Simulation summary

compound & symmetry & case & theory & remark & result \\
\hline
TiW6 & Fmmm & -1.2% biaxial strain in the (001) plane & DFT (PBEsol) & - & density of states N(E) averaged over approximately E$_{F}$ ± 0.2 eV 0.596 states/eV per atom; ΔE vs. the undeformed cell 7.488 meV atom⁻¹; mean in-plane stress σ$_{∥}$ (positive = tensile) -6.350 GPa \\
TiAlPbLaO$_{6}$ & P4$_{2}$/mmc & (001)-plane biaxial strain: -1% & PBEsol+U & - & calculated E$_{g}$^dir 2.463 eV \\
Mg$_{17}$La$_{2}$ & R$\bar{3}$m & - & optB88-vdW & doubtful: it includes the strain energy of another functional's geometry & formation enthalpy -0.1 eV/atom \\
YBiGaN3 (yttrium bismuth gallium nitride) & P3m1 & - & DFT (PBE) & - & directionally averaged hole effective mass (harmonic mean) 0.270 m₀ \\